Computed values

| Crystal | Space group | System | Method | CQ(²⁵Mg) [MHz] | Integrated spin magnetization in the atom's Voronoi volume [electrons] |
|---|---|---|---|---|---|
| MgO | Fm-3m | Os on Mg's site, charge -1, spin 1/2, about D4h symmetry, nucleus: Mg with 6 O at 2.07 to 2.16 Å, 2.94 Å from the atom with the most spin, mean of 8 alike | r2SCAN on HSE06 geometries | 2.71 | 0.003 |